Simulation summary

| Formula | Functional | Remark | Single-path hopping rate in the second most favourable direction at 25 °C [s⁻¹] | Single-path hopping rate in the second most favourable direction at 100 °C [s⁻¹] | Single-path hopping rate in the second most favourable direction at 250 °C [s⁻¹] | Single-path hopping rate in the second most favourable direction at 400 °C [s⁻¹] |
|---|---|---|---|---|---|---|
| single Pt atom adsorbed on Ir(110) | transition-state theory on PBEsol | the same calculation in r2SCAN+rVV10 missed its lab check on barriers | 2.3e-14 | 3.5e-09 | 0.0029 | 5.6 |
| single Sn atom adsorbed on Mo(211) | transition-state theory on r²SCAN+rVV10 | this method missed its lab check on barriers; the slab's magnetism may be an artefact | 6.1e-17 | 3.5e-11 | 0.00013 | 0.56 |
| a single Si adatom on W(100) | transition-state theory on RPBE with r²SCAN+rVV10's prefactor | the same calculation in r2SCAN+rVV10 missed its lab check on barriers | 3.1e-21 | 1.6e-14 | 7.5e-07 | 0.013 |
| Cl monomer on bare GaAs(110) | transition-state theory on rev-vdW-DF2 with r²SCAN+rVV10's prefactor | the same calculation in r2SCAN+rVV10 missed its lab check on barriers | 2e-07 | 0.0016 | 46 | 14000 |